{"compound": "an O vacancy near the interface of SiO2 on Si3N4 (model 2)", "system": "0.6 Å into the amorphous SiO2 from interface 1, at a site bonded to 2 Si", "method": "hybrid DFT (HSE06)", "remark": "one site in one model; a metastable level; this method missed its lab check; includes rebonding", "vertical trap level ET − EV(a-Si3N4) for charge +1 → 0 [eV]": 3.81, "E(q = 0, geometry of q = +1) − E(q = 0, relaxed geometry) [eV]": 3.17, "offset ΔQ of the potential energy minima in the configuration coordinate diagram, +1/0 [amu^½ Å]": 11.5}